- MgLiH3 [R3c]: PBEsol heat of formation -0.30 eV/atom
- Zn2Ag2Sr [I4/mmm]: PBEsol heat of formation -0.19 eV/atom
- Sc4Ti2MgZnN2 [I4/mmm]: TM heat of formation -0.86 eV/atom
- NbTi2C2Si [P63mc]: HSE06 (remark: doubtful: it includes the strain energy of another functional's geometry) heat of formation -0.89 eV/atom
- Cu2CdHfSe2Te2 [Fmm2]: HSE06 heat of formation -0.62 eV/atom
- NaBaCaAgBr6 [R3]: PBEsol heat of formation -1.74 eV/atom
- ZnTlInSnP4 [I-4]: PBEsol heat of formation -0.09 eV/atom
- AlZr4SiN2 [P-6m2]: LDA (remark: doubtful: it includes the strain energy of another functional's geometry) heat of formation -1.48 eV/atom
- ZnRuLi2C6N6 [Fm-3m]: r2SCAN heat of formation 0.01 eV/atom
- Al2Zn2MgLa [P-3m1]: PBEsol+D3(BJ) heat of formation -0.30 eV/atom
- ordered Cs0.5Li0.5Cl [P4/nmm]: WC (remark: doubtful: it includes the strain energy of another functional's geometry) heat of formation -1.95 eV/atom
- BiAuS2 [R-3m]: r2SCAN+D4 heat of formation -0.29 eV/atom
- CuAlCl4 (cuprous aluminum tetrachloride) [I-4]: SOGGA heat of formation -1.15 eV/atom
- W3B2 [P4/mbm]: r2SCAN+SOC heat of formation -0.26 eV/atom
- Ta2Nb2CN3 [Amm2]: PBEsol heat of formation -1.09 eV/atom
- Al5Pt4Ni [P4/mmm]: PBEsol heat of formation -0.88 eV/atom
- Mg3Zn3S4Se2 [P3m1]: PBEsol heat of formation -1.06 eV/atom
- PdNb2C [R-3m]: HSE06 heat of formation -0.56 eV/atom
- pyrite-type lead dioxide [Pa-3]: SevenNet-l3i5 (machine-learned potential) heat of formation -0.79 eV/atom; vs experiment: PbO2 (rutile, P42/mnm): formation enthalpy = -277 kJ/mol (298 K)
- Ni2In-type calcium fluoride: HSE06 (remark: doubtful: it includes the strain energy of another functional's geometry) heat of formation -3.86 eV/atom; vs experiment: CaF2 (fluorite, Fm-3m): formation enthalpy = -1215 kJ/mol (298 K)
- Li3TlKI5 [Cm]: LAK (remark: doubtful: it includes the strain energy of another functional's geometry) heat of formation -1.45 eV/atom
- AuAg2Y2Ca [I4mm]: OFR2 heat of formation -0.49 eV/atom
- Zn2PdBa [R-3m]: PBEsol heat of formation -0.41 eV/atom
- In4Cu [Pm-3m]: PBEsol heat of formation 0.15 eV/atom